compound  case  theory  result
neutral Nb atom interacting with a neutral Re atom in vacuum  lowest electronic state found, unrestricted calculation  scalar-relativistic r2SCAN  spin-squared expectation value ⟨S²⟩ at 0.35 Å 0.00; spin-squared expectation value ⟨S²⟩ at 0.4 Å 2.01; spin-squared expectation value ⟨S²⟩ at 0.45 Å 2.01; spin-squared expectation value ⟨S²⟩ at 0.5 Å 2.01; spin-squared expectation value ⟨S²⟩ at 0.6 Å 2.01; spin-squared expectation value ⟨S²⟩ at 0.7 Å 2.00
neutral K atom interacting with a neutral Sb atom in vacuum  lowest electronic state found, unrestricted calculation  scalar-relativistic r2SCAN  spin-squared expectation value ⟨S²⟩ at 0.25 Å 1.00; spin-squared expectation value ⟨S²⟩ at 0.3 Å 0.00; spin-squared expectation value ⟨S²⟩ at 0.35 Å 2.00; spin-squared expectation value ⟨S²⟩ at 0.4 Å 2.01; spin-squared expectation value ⟨S²⟩ at 0.45 Å 2.01; spin-squared expectation value ⟨S²⟩ at 0.5 Å 2.02